HSE06 gives Mn on Ga's site next to Sn on Ga's site in wurtzite GaN [P63mc] (charge 0, spin 5/2, about C1 symmetry, nucleus: Sn with 4 N at 2.00 to 2.05 Å, part of the defect, 3.24 Å from the atom with the most spin) (remark: the isotropic part lacks core polarization) a principal ¹¹⁹Sn hyperfine coupling constant of smallest magnitude of -24.2 MHz, a principal ¹¹⁹Sn hyperfine coupling constant of intermediate magnitude of -25.8 MHz and a largest-magnitude principal value of the ¹¹⁹Sn hyperfine tensor of -28.1 MHz.

HSE06 gives the O-Sn pair (O$_{i}$–Sn$_{Hf}$) in monoclinic HfO$_{2}$ (charge -1, spin 1/2, about C1 symmetry, nucleus: Sn with 7 O at 2.03 to 2.29 Å, part of the defect, 3.62 Å from the atom with the most spin) (remark: this charge is never the stable one; the isotropic part lacks core polarization) a principal ¹¹⁹Sn hyperfine coupling constant of smallest magnitude of 0.64 MHz, a principal ¹¹⁹Sn hyperfine coupling constant of intermediate magnitude of 2.12 MHz and a largest-magnitude principal value of the ¹¹⁹Sn hyperfine tensor of 2.20 MHz.

HSE06 gives the Zn-Ga pair (ZnSn–GaSn) in cassiterite (SnO$_{2}$) (charge -2, spin 1/2, about Cs symmetry, nucleus: Sn with 6 O at 2.06 to 2.07 Å, 4.82 Å from the atom with the most spin, mean of 2 alike) (remark: the isotropic part lacks core polarization) a principal ¹¹⁹Sn hyperfine coupling constant of smallest magnitude of 6.82 MHz, a principal ¹¹⁹Sn hyperfine coupling constant of intermediate magnitude of 8.88 MHz and a largest-magnitude principal value of the ¹¹⁹Sn hyperfine tensor of 8.94 MHz.